DFT results

Rb2Pt3O8 (Pmma); r2SCAN+rVV10 (remark: the magnetic order is undecided); magnetic moment 0.00 μB/atom
Sc2BPS6 (R3); r2SCAN+rVV10; formation energy -1.30 eV/atom